Computed values

At the HSE06 hybrid DFT level, NbW2 [Cmmm] (remark: doubtful: it includes the strain energy of another functional's geometry) shows an E_form of -0.06 eV per atom.